Relaxed structures from a DFT study of Ir(CH2CHCH2)(CO)3 adsorbed on Ir(211) precovered with 7.7 CO per nm²

They can include metastable forms and reference structures, such as a clean host or a free molecule. Learned potentials proposed many of the starting structures, and made any amorphous part.

A slab (C20H5Ir121O17), relaxed in rev-vdW-DF2 with the first 60 atoms held:
163
Lattice="13.643 0 0 -2.7286 13.3674 0 0 0 30" pbc="T T F"
Ir 6.822 0 6
Ir -0.273 1.337 6
Ir 6.276 2.674 6
Ir -0.819 4.01 6
Ir 5.73 5.347 6
Ir -1.364 6.684 6
Ir 5.184 8.02 6
Ir -1.91 9.357 6
Ir 4.639 10.694 6
Ir -2.456 12.031 6
Ir 2.183 0.446 6.788
Ir 8.732 1.782 6.788
Ir 1.637 3.119 6.788
Ir 8.186 4.456 6.788
Ir 1.091 5.792 6.788
Ir 7.64 7.129 6.788
Ir 0.546 8.466 6.788
Ir 7.094 9.803 6.788
Ir 0 11.139 6.788
Ir 6.549 12.476 6.788
Ir 11.187 0.891 7.575
Ir 4.093 2.228 7.575
Ir 10.642 3.565 7.575
Ir 3.547 4.901 7.575
Ir 10.096 6.238 7.575
Ir 3.002 7.575 7.575
Ir 9.55 8.912 7.575
Ir 2.456 10.248 7.575
Ir 9.004 11.585 7.575
Ir 1.91 12.922 7.575
Ir 0 0 8.363
Ir 6.549 1.337 8.363
Ir -0.546 2.674 8.363
Ir 6.003 4.01 8.363
Ir -1.091 5.347 8.363
Ir 5.457 6.684 8.363
Ir -1.637 8.02 8.363
Ir 4.912 9.357 8.363
Ir -2.183 10.694 8.363
Ir 4.366 12.031 8.363
Ir 9.004 0.446 9.151
Ir 1.91 1.782 9.151
Ir 8.459 3.119 9.151
Ir 1.364 4.456 9.151
Ir 7.913 5.792 9.151
Ir 0.819 7.129 9.151
Ir 7.367 8.466 9.151
Ir 0.273 9.803 9.151
Ir 6.822 11.139 9.151
Ir -0.273 12.476 9.151
Ir 4.366 0.891 9.938
Ir 10.914 2.228 9.938
Ir 3.82 3.565 9.938
Ir 10.369 4.901 9.938
Ir 3.274 6.238 9.938
Ir 9.823 7.575 9.938
Ir 2.729 8.912 9.938
Ir 9.277 10.248 9.938
Ir 2.183 11.585 9.938
Ir 8.732 12.922 9.938
Ir 6.803 0.004 10.694
Ir 13.358 1.335 10.712
Ir 6.253 2.683 10.705
Ir 12.819 4.006 10.711
Ir 5.721 5.347 10.713
Ir 12.266 6.673 10.709
Ir 5.174 8.011 10.706
Ir 11.711 9.363 10.722
Ir 4.634 10.687 10.69
Ir 11.176 12.019 10.701
Ir 2.161 0.436 11.504
Ir 8.71 1.793 11.464
Ir 1.616 3.112 11.527
Ir 8.166 4.448 11.515
Ir 1.07 5.79 11.513
Ir 7.617 7.126 11.517
Ir 0.521 8.456 11.478
Ir 7.087 9.789 11.477
Ir -0.018 11.145 11.494
Ir 6.545 12.465 11.451
Ir 11.193 0.89 12.264
Ir 4.059 2.231 12.302
Ir 10.635 3.553 12.288
Ir 3.521 4.905 12.302
Ir 10.084 6.225 12.306
Ir 2.981 7.569 12.297
Ir 9.526 8.891 12.318
Ir 2.462 10.246 12.273
Ir 9.042 11.572 12.326
Ir 1.909 12.943 12.278
Ir 6.552 1.321 13.047
Ir 5.978 4.003 13.042
Ir 5.421 6.686 13.043
Ir 11.97 7.989 13.05
Ir 4.406 12.039 13.038
Ir 10.914 13.349 13.044
Ir 13.083 2.663 13.073
Ir 12.53 5.337 13.057
Ir 4.884 9.377 13.059
Ir 11.432 10.667 13.316
Ir 8.98 0.43 13.734
Ir 0.258 9.784 13.791
Ir 6.791 11.165 13.761
Ir 1.89 1.756 13.978
Ir 8.361 3.065 13.987
Ir 1.3 4.423 13.979
Ir 7.823 5.766 13.97
Ir 0.735 7.123 13.988
Ir 7.239 8.477 13.999
Ir -0.287 12.475 13.997
Ir 10.866 2.218 14.514
Ir 4.467 0.946 14.603
Ir 3.871 3.583 14.595
Ir 10.389 4.877 14.604
Ir 3.307 6.252 14.6
Ir 9.8 7.556 14.594
Ir 2.699 8.905 14.603
Ir 9.15 10.248 14.628
Ir 2.255 11.598 14.626
Ir 8.638 12.926 14.646
C -1.318 9.961 15.031
Ir 0.284 0.031 15.648
C 7.901 2.724 15.74
C 0.741 4.356 15.738
C 7.283 5.671 15.738
C 0.103 7.182 15.728
C 6.522 8.584 15.702
C 0.652 11.959 15.803
C 3.628 11.715 15.893
C 1.63 1.463 16.02
O -1.568 9.819 16.178
H 10.6 1.916 16.326
C 4.907 0.936 16.413
C 11.307 0.964 16.366
C 4.237 3.692 16.422
C 10.741 4.613 16.409
C 3.611 6.463 16.426
C 10.064 7.489 16.44
C 2.542 9.105 16.451
C 9.066 10.233 16.484
C 7.814 13.139 16.625
H 6.723 13.201 16.622
O 4.449 11.805 16.703
O 0.402 4.338 16.843
O 6.974 5.618 16.849
O -0.265 7.234 16.82
O 6.092 8.685 16.769
C 12.639 1.198 16.947
H 12.968 2.237 16.869
O 7.67 2.503 16.852
O 0.379 11.909 16.948
O 2.051 1.956 17.008
C -2.255 12.43 17.218
H 8.221 12.431 17.35
O 5.205 0.878 17.527
O 4.527 3.764 17.537
O 10.98 4.439 17.53
O 3.837 6.589 17.553
O 10.244 7.464 17.581
O 2.415 9.25 17.59
O 8.977 10.23 17.638
H 12.711 0.866 17.991
O -2.218 11.88 18.23

A slab (C20H5Ir121O17), relaxed in rev-vdW-DF2 with the first 60 atoms held:
163
Lattice="13.643 0 0 -2.7286 13.3674 0 0 0 32.5" pbc="T T F"
Ir 6.822 0 6
Ir -0.273 1.337 6
Ir 6.276 2.674 6
Ir -0.819 4.01 6
Ir 5.73 5.347 6
Ir -1.364 6.684 6
Ir 5.184 8.02 6
Ir -1.91 9.357 6
Ir 4.639 10.694 6
Ir -2.456 12.031 6
Ir 2.183 0.446 6.788
Ir 8.732 1.782 6.788
Ir 1.637 3.119 6.788
Ir 8.186 4.456 6.788
Ir 1.091 5.792 6.788
Ir 7.64 7.129 6.788
Ir 0.546 8.466 6.788
Ir 7.094 9.803 6.788
Ir 0 11.139 6.788
Ir 6.549 12.476 6.788
Ir 11.187 0.891 7.575
Ir 4.093 2.228 7.575
Ir 10.642 3.565 7.575
Ir 3.547 4.901 7.575
Ir 10.096 6.238 7.575
Ir 3.002 7.575 7.575
Ir 9.55 8.912 7.575
Ir 2.456 10.248 7.575
Ir 9.004 11.585 7.575
Ir 1.91 12.922 7.575
Ir 0 0 8.363
Ir 6.549 1.337 8.363
Ir -0.546 2.674 8.363
Ir 6.003 4.01 8.363
Ir -1.091 5.347 8.363
Ir 5.457 6.684 8.363
Ir -1.637 8.02 8.363
Ir 4.912 9.357 8.363
Ir -2.183 10.694 8.363
Ir 4.366 12.031 8.363
Ir 9.004 0.446 9.151
Ir 1.91 1.782 9.151
Ir 8.459 3.119 9.151
Ir 1.364 4.456 9.151
Ir 7.913 5.792 9.151
Ir 0.819 7.129 9.151
Ir 7.367 8.466 9.151
Ir 0.273 9.803 9.151
Ir 6.822 11.139 9.151
Ir -0.273 12.476 9.151
Ir 4.366 0.891 9.938
Ir 10.914 2.228 9.938
Ir 3.82 3.565 9.938
Ir 10.369 4.901 9.938
Ir 3.274 6.238 9.938
Ir 9.823 7.575 9.938
Ir 2.729 8.912 9.938
Ir 9.277 10.248 9.938
Ir 2.183 11.585 9.938
Ir 8.732 12.922 9.938
Ir 13.346 1.334 10.708
Ir 6.252 2.673 10.712
Ir 12.8 4.01 10.716
Ir 5.717 5.348 10.713
Ir 12.266 6.682 10.713
Ir 5.159 8.017 10.719
Ir 11.71 9.35 10.716
Ir 4.624 10.689 10.712
Ir 11.172 12.025 10.704
Ir 4.069 13.36 10.712
Ir 2.165 0.443 11.468
Ir 8.714 1.779 11.468
Ir 1.615 3.127 11.477
Ir 8.163 4.464 11.486
Ir 1.075 5.78 11.496
Ir 7.623 7.122 11.492
Ir 0.527 8.468 11.496
Ir 7.075 9.804 11.494
Ir -0.018 11.12 11.48
Ir 6.53 12.461 11.481
Ir 11.194 0.884 12.29
Ir 4.102 2.233 12.293
Ir 10.639 3.573 12.296
Ir 3.539 4.899 12.3
Ir 10.094 6.233 12.308
Ir 3.002 7.576 12.308
Ir 9.544 8.908 12.298
Ir 2.445 10.247 12.3
Ir 8.999 11.587 12.296
Ir 1.914 12.919 12.292
Ir 0.015 0.004 13.088
Ir 6.552 1.337 13.108
Ir 13.088 2.661 13.079
Ir 6.003 3.994 13.075
Ir 12.544 5.351 13.082
Ir 5.448 6.693 13.086
Ir 12.002 8.011 13.084
Ir 4.908 9.345 13.086
Ir 11.45 10.701 13.078
Ir 4.358 12.047 13.075
Ir 8.961 0.447 13.766
Ir 1.872 1.763 13.762
Ir 8.421 3.097 13.772
Ir 0.79 7.122 13.783
Ir 7.342 8.463 13.78
Ir -0.319 12.48 13.762
Ir 1.282 4.432 13.992
Ir 7.833 5.778 13.994
Ir 0.188 9.79 13.994
Ir 6.741 11.133 13.983
Ir 4.224 0.863 14.629
Ir 10.783 2.195 14.626
Ir 3.859 3.562 14.587
Ir 10.381 4.886 14.594
Ir 3.246 6.235 14.602
Ir 9.814 7.582 14.595
Ir 2.704 8.903 14.601
Ir 9.248 10.239 14.598
Ir 2.213 11.603 14.587
Ir 8.805 12.948 14.591
C -0.405 9.731 15.745
C 6.2 11.026 15.749
C 0.758 4.222 15.754
C 7.302 5.718 15.764
C 9.663 13.263 16.211
C 4.499 3.504 16.335
C 2.744 11.911 16.346
C 3.691 0.769 16.41
C 10.403 1.997 16.436
C 10.813 4.841 16.406
C 10.065 7.625 16.441
C 3.361 6.173 16.46
C 2.808 9.012 16.458
C 9.284 10.395 16.454
O -0.763 9.696 16.842
O 0.457 4.09 16.861
O 7 5.707 16.878
O 5.892 10.939 16.858
O 13.011 0.113 17.164
O 4.964 3.478 17.395
O 3.136 12.118 17.414
O 3.304 0.701 17.496
O 11.126 4.821 17.52
O 10.129 1.858 17.55
O 3.431 6.136 17.614
O 10.245 7.66 17.583
O 2.876 9.076 17.61
O 9.299 10.49 17.607
O -0.843 5.511 20.384
O 9.831 2.118 21.134
C 12.609 4.663 21.14
C 10.776 2.57 21.616
O 0.964 1.244 21.922
C 0.141 2.014 22.156
Ir 12.348 3.284 22.445
H -0.194 5.525 23.921
C -0.368 4.464 24.101
C 11.96 4.024 24.444
C 11.794 2.601 24.487
H 0.491 3.914 24.489
H 11.117 4.711 24.519
H 10.794 2.189 24.625
H 12.602 1.993 24.897
